First-principles data

We ran optB88-vdW//rev-vdW-DF2 on SiHI₂ adsorbed on (112)-oriented, Si-terminated tetragonal MoSi₂ after prior adsorption of 8.1 Cl atoms/nm² (supercell area of 1.24 nm²) (remark: the same calculation in rev-vdW-DF2 missed its lab check on clean surfaces; the surface itself rearranges; the layer rearranges into a higher form than its reference, and a lower one may exist; the layer has a lower arrangement that the search missed; may include a further rebuilding of the surface) and found that its energy of formation from HI(g), SiH₄(g) and H₂(g) is -1.11 eV.
When an O-vacancy defect near the HfO₂(100) (orthorhombic)/SiO₂ (amorphous) interface (4.6 Å into the amorphous SiO2 from interface 2, at a site bonded to 2 Si, Fermi level at the VBM of orthorhombic HfO2, against O2 molecules) is calculated with HISS (remark: one site in one model; not converged with the cell's size; not checked against measurements), the E_f (q = +2) is 0.11 eV.
When the CHC(O)CC(CH)O adsorbate on Ir(100) is calculated with RPBE//rev-vdW-DF2 (remark: the same calculation in rev-vdW-DF2 missed its lab check), the energy of formation from CH₄(g), H₂O(g) and H₂(g) is 7.14 eV.
When a polar-face SiO₂/4H-SiC structure with one Si atom near the interface replaced by Ti (1.3 Å into the 4H-SiC from interface 2, the C face, (000-1), of 4H-SiC against SiO2, at a site bonded to 4 C, Fermi level at the VBM of 4H-SiC, against hcp Ti and Si) is calculated with HSE06 (remark: one site in one model; includes a wider rearrangement of the stack; not converged with the cell's size; its depth differs with its charge; a hybrid's energy for a metal is a doubtful reference; not checked against measurements), the E_f (q = -3) is 10.91 eV.
When Hf(cyclo[CCHCHCHCH])CpCl adsorbed on Hf/N-terminated HfN(100) is calculated with optB88-vdW//rev-vdW-DF2 (remark: the same calculation in rev-vdW-DF2 missed its lab check), the formation energy (reference phases: Hf(s), CH₄(g), HCl(g), H₂(g)) is 5.52 eV.
We ran RPBE//rev-vdW-DF2 on Mo(N(CH3)2) adsorbed on Si-terminated Mo3Si(110) precovered with 14.8 Si per nm² (supercell area of 1.35 nm²) (remark: the same calculation in rev-vdW-DF2 missed its lab check on clean surfaces; the layer has a lower arrangement that the search missed) and found that its formation energy (reference phases: Mo(s), CH₄(g), NH₃(g), H₂(g)) is 1.83 eV and its ΔΔE_ads vs. clean surface (positive = weaker binding) is -0.90 eV.
We ran r2SCAN+rVV10//rev-vdW-DF2 on Al(iPr-amd)Cl adsorbed on Al/Cu-terminated η2-CuAl(001) (axes b < c < a) (iPr-amd: N,N'-diisopropylacetamidinate) (remark: the same calculation in rev-vdW-DF2 missed its lab check) and found that its formation energy referenced to solid Al and gas-phase CH₄, NH₃, HCl and H₂ is 3.33 eV.
When cyclo-C(O)CH₂CH₂CHCHCH₂CH₂CH adsorbed on Pt(111) is calculated with rev-vdW-DF2 (remark: this method missed its lab check), the energy of formation from H₂O(g), CH₄(g) and H₂(g) is 6.88 eV.
We ran DD-PBE0 on (O₂)_i in a-InZnO (In:Zn = 2:1) (at a site beside a void where it rests at charge 0 as a triplet O2 molecule, with O bonded to Zn at 2.45 Å, and O bonded to In at 2.59 Å, Fermi level at the conduction band minimum, against O2 gas) (remark: a learned potential made the glass; not checked against measurements, and a related check on crystals missed; without dispersion; one site in one model; includes a lasting rearrangement of the glass) and found that its E_f (q = -1) is 0.85 eV.
We ran HISS on interstitial oxygen near the interface between amorphous Al₂O₃ and the underlying amorphous SiO₂ (interface 1, 2.0 Å into a-Al₂O₃, bonds to 1 Al + 1 O (q = +1) and to 3 Al (q = -2), Fermi energy at the top of the a-Al₂O₃ valence band, relative to O₂ molecules) (remark: one site in one model; not checked against measurements) and found that its E_f (q = +1) is -0.66 eV.
We ran HSE06 on V_Si near the SiO₂/Si₀.₇₅Ge₀.₂₅(110) interface (Si₀.₇₅Ge₀.₂₅ pseudomorphic to Si) (6.5 Å from interface 2 toward the Si₀.₇₅Ge₀.₂₅ interior, site neighbours 2 Ge + 2 Si, Fermi level at the valence-band edge of Si₀.₇₅Ge₀.₂₅, relative to elemental Si) (remark: one site in one model; the defect moves or rebonds away from this site; not checked against measurements) and found that its E_f (q = -3) is 5.99 eV.
We ran r2SCAN on V_Si near the SiO₂/Si₀.₅Ge₀.₅(001) interface (Si₀.₅Ge₀.₅ pseudomorphic to Si) (4.9 Å from interface 1 toward the Si₀.₅Ge₀.₅ interior, site neighbours 2 Ge + 2 Si, Fermi level at the valence-band edge of Si₀.₅Ge₀.₅, relative to elemental Si) (remark: one site in one model; the defect moves or rebonds away from this site; not checked against measurements) and found that its E_f (q = -3) is 3.99 eV.